First-principles data

| formula | symmetry | case | theory | remark | result |
|---|---|---|---|---|---|
| RhAl | Pm-3m | substitutional Si on the Rh sublattice at an anti-phase boundary on (110), shift vector 1/2[1-11], laterally offset from the ideal fault structure | RPBE on r2SCAN geometries | not checked against measurements | segregation energy at the site closest to the fault plane (negative = bound) -1.272 eV |
| clean W(110) | - | Cl atom (in ClMoO2; bonded to Mo) of the adsorbed product of the step MoO2Cl2 → MoO2Cl* + Cl*, coverage = 0.88/nm2 | RPBE ΔSCF on r2SCAN+rVV10 geometries | its lab check passed, but had no case like this; the product may have lower forms | Cl 2p3/2 core-electron binding energy (CEBE) from EF on a scale anchored to one measured line 198.03 eV |
| Al(CH3)3F* + MoOF3* → Al(CH3)2F* + MoO(CH3)F3* on Mo(110) | - | - | harmonic transition-state theory on rev-vdW-DF2 | this method missed its lab check on barriers; a pose with a barely broken bond is lower; only an estimate, as no saddle converged; further bonds break past the saddle | log10 of the reverse rate coefficient in s⁻¹ per surface site at 300 °C, for unit coverages of the reacting species 7.4 |
| third transition state in the aqueous cleavage of the Si-Si bond of SiHF2-SiH3 (a cluster model of silicon) by HF2⁻ | - | 3 further explicit waters, etchant at 1 mol/L, associative path; at this point: Si-Si breaks | ωB97M-V/SMD//B3LYP-D4 | - | WBI(Si–Si_leaving) 0.26; intrinsic atomic orbital (IAO) charge on the Si center 1.70 e; IAO charge on the leaving Si -0.22 e |
| calcium-doped Hf0.5Zr0.5O2 in the polar Pca2_1 phase, Ca on 3.12% of cation sites with compensating V_O on 1.56% of O sites | - | film orientation (111), biaxial strain -1%, one Zr16Hf15CaO63 SQS, switching path: uniform, via tetragonal | r2SCAN+rVV10 | this method missed its lab check; real films switch at far lower fields | forward-switching intrinsic Ec, from the steepest gradient of the energy–polarization path 10.2 MV/cm; Ec (intrinsic, max. path slope, backward) 10.1 MV/cm |
| C | Fd-3m | Sc on C's site, charge +1, no free-carrier scattering, 1e20 defects/cm³ | HSE06 (partly with r2SCAN force constants) + T-matrix and Boltzmann transport | the same calculation in r2SCAN missed its lab check on dopants that give free carriers; rough, as its electronic state depends on the k-points | mean inverse phonon lifetime at 4 THz from the defect mass difference alone 0.36 ns⁻¹; mean inverse phonon lifetime at 6 THz from the defect mass difference alone 2.4 ns⁻¹; mean inverse phonon lifetime at 8 THz from the defect mass difference alone 12 ns⁻¹; mean inverse phonon lifetime at 12 THz from the defect mass difference alone 240 ns⁻¹; mean inverse phonon lifetime at 16 THz from the defect mass difference alone 120 ns⁻¹; mean inverse phonon lifetime at 24 THz from the defect mass difference alone 71 ns⁻¹ |
| decomposition of surface-bound CH3CH to surface-bound CH3 and CH on aluminum-terminated RuAl(100) | - | - | harmonic transition-state theory on RPBE//rev-vdW-DF2 | - | decadic logarithm of the forward rate coefficient in s⁻¹ at 200 °C -4.2; decadic logarithm of the forward rate coefficient in s⁻¹ at 300 °C -1.1; decadic logarithm of the forward rate coefficient in s⁻¹ at 400 °C 1.0; log10 of the reverse rate coefficient in s⁻¹ per surface site at 300 °C, for unit coverages of the reacting species -2.0 |
| α-Al2O3 | R-3c | substitutional In impurity at the Al site (InAl), defect charge -2, with off-site relaxation of In, no phonon scattering by electrons or holes, mean over crystal directions | PBEsol (partly with r2SCAN force constants) + T-matrix and Boltzmann transport | the same calculation in r2SCAN missed its lab check on dopants that give free carriers; the defect's scattering is probably a little low; may not be converged in the phonon mesh | 300 K lattice thermal conductivity at a defect density of 1E17 cm-3 36.4 W/mK; kL (300 K, defect conc. 1e18 cm⁻³) 36.1 W/mK; κL at 300 K with 1 × 10¹⁹ defects/cm³ 33.6 W/mK; κL at 300 K with 1 × 10²⁰ defects/cm³ 23.6 W/mK; lattice thermal conductivity (LTC) with 1 × 10^21 defects/cm^3 at T = 300 K 10.3 W/mK |
| the gas-phase dissociative electron attachment e⁻ + GeBr3 → GeBr2 + Br⁻ | - | - | ωB97M-V//ωB97X-D3(BJ) | not checked against measurements | thermochemical threshold Eth(0 K) -1.85 eV |
| orthorhombic Ta3N5 | - | W in an interstitial position (W_i) | r²SCAN | this charge state isn't settled | net atomic charge of W from Bader analysis, defect charge state +4 2.10 e |
| perovskite SrTiO3 with 1 Zr for Ti in 4 formula units | - | (001) film clamped to the lattice of SrMoO3, space group P1, pseudocubic axes a ≤ b | r2SCAN+rVV10 | not checked against measurements; for one orientation of the dopants; the cell is polar, so this may be a frozen ferroelectric's response; omits the quantum motion that keeps real SrTiO3 non-polar; includes local shifts around the defects | ionic contribution to the polarization based on formal charges 14.8 μC cm⁻² |
| IrAl | Pm-3m | interstitial S diffusion, p(H2S) = p(H2) = 1 bar, assuming a dilute solution and no compound formation | r2SCAN+rVV10 + harmonic transition-state theory on rescaled r2SCAN geometries and vibrations | not checked against measurements; the real crystal is probably full of vacancies, unlike this ideal one; the small cell strains the interstitial, raising its energy; the small cell strains the saddle, raising its energy | log10 permeability in atoms/(m·s) at 100 °C -85.1; log10 permeability in atoms/(m·s) at 400 °C -38.4; log10 permeability in atoms/(m·s) at 800 °C -16.7 |
| Ta2N | P-3m1 | C randomly substituted for N, defect-to-lattice-site ratio 6.1:100, corresponding to 18% of the nitrogen positions | r2SCAN on PBEsol geometries | - | estimated relative weight of Ta states in the Fermi-level PDOS 95 %; estimated relative weight of N states in the Fermi-level PDOS 4 %; estimated relative weight of C states in the Fermi-level PDOS 1 % |
| gaseous MoCl4I | - | name: tetrachloroiodomolybdenum | PBE0-D3(BJ)//ωB97X-D3(BJ) | not checked against measurements | vertical ionization potential 8.96 eV; adiabatic electron affinity (AEA) 4.09 eV |
| Co | P63/mmc | A-B-A-B sequence of close-packed steps on the (0001)-oriented surface, average of the two alternating single-layer steps on the unreconstructed stepped (01-16) surface with 6.4 Å wide terraces | LDA on rescaled PBEsol geometries | such dipoles came out smaller than the few measured ones | step-induced dipole moment μ per edge repeat (μ > 0 lowers the work function) 0.175 D |
| clean TiN(100) surface after uptake of 1.4 Br atoms/nm² | - | surface area of 0.71 nm² per cell | RPBE//r2SCAN+rVV10 | - | electronic work function 4.20 eV; change in work function from the unmodified surface 1.57 eV |
| a shorted capacitor of tetragonal (P4mm) PbTiO3 (001) between Pt(001) electrodes | - | 17 cation planes thick, ending in TiO2, at -2% biaxial strain, fcc Pt strained to fit the film, abrupt single-domain model, planes counted from the interface that the polarization points away from | r2SCAN+rVV10 | not checked against measurements | out-of-plane polar displacement of cations relative to anions in cation layer 13 0.46 Å; out-of-plane polar displacement of cations relative to anions in cation layer 14 0.66 Å; out-of-plane polar displacement of cations relative to anions in cation layer 15 0.46 Å; out-of-plane polar displacement of cations relative to anions in cation layer 16 0.66 Å; out-of-plane polar displacement of cations relative to anions in cation layer 17 0.56 Å |
| gaseous WCl5(OiPr) | - | name: pentachloro(isopropoxo)tungsten | B2GP-PLYP-D3(BJ)//ωB97X-D3(BJ) | not checked against measurements; the ion is at best metastable | AIE 9.54 eV |
| CF2 adsorbed on clean Si(100)-(2×2), primitive cell, buckled dimers | - | adsorbed without dissociation, 0.85/nm² | r2SCAN+rVV10 | - | total Bader charge summed over the adsorbate atoms, net of nuclear charge -1.26 e; adsorption-induced vacuum level shift 0.18 eV |
| gaseous Ir(O)H⁺ | - | quartet, cation of: hydridooxoiridium | ωB97M-V//ωB97X-D3(BJ) | the doublet is spin-contaminated, so the true gap may differ much | change in electronic energy from quartet to doublet 0.34 eV |
| single Pt atom on freestanding pristine monolayer GaS | - | at the energy maximum along the penetration reaction coordinate | r2SCAN+rVV10 | - | out-of-plane distance from the center plane of the sheet 1.50 Å; Bader charge on the Pt atom -0.37 e; local magnetic moment on the Pt atom from Hirshfeld partitioning 0.00 μB; spin moment of the whole cell (N↑ − N↓) 0 μB; nearest-neighbor Pt–S distance 2.38 Å; nearest-neighbor Pt–Ga distance 2.40 Å |
| amorphous In-Ga-Zn-O (In:Ga:Zn = 3:1:2) | - | O atom (bonded to 1 In, 1 Ga and 1 Zn; 3.43 Å from the defect) at an O vacancy holding one H (charge -1; as H on metal; the missing O was bonded to 3 In; nearest metals In at 1.5 Å, In at 2.2 Å, Ga at 2.5 Å, In at 2.7 Å and In at 3.5 Å) | LAK on r2SCAN geometries | such values missed their lab check; a learned potential made the glass; it may ionize in a larger cell; metals trap two of the electrons, and in HSE06 such forms are almost never as stable as charge +1; includes a lasting rearrangement of the glass | ¹⁷O NMR quadrupolar coupling parameter C_Q 2.83 MHz |
| gas-phase ion-pair formation e⁻ + Si(OMe)3(OtBu) → Si(OMe)2(OtBu)⁺ + OCH3⁻ + e⁻ | - | - | r2SCAN-D4//ωB97X-D3(BJ) | not checked against measurements | thermochemical threshold Eth(0 K) 9.51 eV |
| gas-phase dissociation NiCl2(OMe2) → NiCl(OMe2) + Cl | - | - | r2SCAN-D4//ωB97X-D3(BJ) | not checked against measurements | bond dissociation energy (BDE) at 0 K 3.61 eV |
| lanthanum-doped Hf0.5Zr0.5O2 in the polar Pca2_1 phase, La on 6.25% of cation sites with compensating V_O on 1.56% of O sites | - | film orientation (111), biaxial strain -3%, one Hf15Zr15La2O63 SQS, switching path: uniform, via tetragonal | HSE06 on r2SCAN+rVV10 geometries | not checked against measurements; the tetragonal structure is distorted; the reversed state isn't stable | barrier to the t-phase 6.2 meV per formula unit |
| cassiterite (SnO2) | - | substitutional N impurity at the O site (NO), charge +3, spin 1, about C1 symmetry, nucleus: Sn with 6 O at 1.96 to 2.30 Å, 3.15 Å from the atom with the most spin | r2SCAN on HSE06 geometries | this charge is never the stable one | spin-up minus spin-down electron count in the atom's Voronoi cell 0.009 electrons |
| amorphous-phase In2O3 | - | O atom (bonded to 4 In at 2.19 to 2.40 Å), defect-free, melt-quenched sample 2 | LAK on r2SCAN geometries | such values missed their lab check; a learned potential made the glass | ¹⁷O NMR quadrupolar coupling parameter C_Q 2.28 MHz |
| a-HfO2 with an areal fluorine density of 6.7×10¹⁴ cm⁻² | - | ligand transfer F* + NbCl5 → Cl* + NbFCl4, which hands Cl to a top Hf atom (originally bonded to 5 F and 1 O), surface area of 1.19 nm² per cell | r2SCAN+rVV10 | one patch of a glass that a learned potential made; the surface is metastable, as it has a lower form | zero-point correction to the activation barrier from the adsorbed state -0.02 eV; ΔZPE‡ (separated reactants → TS) 0.03 eV; zero-point correction to the adsorption energy before reaction 0.05 eV |
| amorphous In-Ga-Zn-O (In:Ga:Zn = 3:2:1) | - | Ga atom (bonded to 4 O; 3.38 Å from the defect) at interstitial H (charge +1; as a hydroxyl; nearest metals Ga at 2.4 Å, Ga at 2.7 Å, In at 2.8 Å, Ga at 3.1 Å and Ga at 3.4 Å) | r²SCAN | such values missed their lab check; a learned potential made the glass | ⁷¹Ga quadrupole coupling constant (C_Q) 14.5 MHz; asymmetry parameter of the nuclear quadrupole interaction 0.65 |
| an isolated pair of neutral Cr and Ag atoms | - | lowest electronic state found, relative to the separate atoms | scalar-relativistic ωB97M-V | not checked against measurements | interatomic potential energy U(r) at r = 0.6 Å 1017.5 eV; interatomic potential energy U(r) at r = 0.7 Å 564.2 eV; interatomic potential energy U(r) at r = 0.8 Å 329.5 eV; interatomic potential energy U(r) at r = 0.9 Å 201.7 eV; interatomic potential energy U(r) at r = 1 Å 127.6 eV; interatomic potential energy U(r) at r = 1.1 Å 82.45 eV |
| alpha-quartz SiO2 | P3221 | Os on Si's site, net spin 2 μB at charge 0 and 3 μB at charge -1, in a metastable form at charge 0 | r²SCAN | this method missed its lab check | acceptor level (−1/0) above Ev 3.82 eV; acceptor level (−1/0) below Ec 2.79 eV |
| interstitial B segregated to the RuAl(110)/TiN(111) interface with N termination of the TiN | - | interfacial solute density of one atom per 1.64 nm², 13:21 surface cells in coincidence at 11.3°, TiN side strained by 1.7% and -1.2% | RPBE | the same calculation in r2SCAN missed its lab check; an idealized interface, with no sites tried inside the TiN | solute-induced change in the work of separation per solute atom in the Rice-Wang model, solute on the RuAl side after fracture (negative = embrittling) -0.11 eV |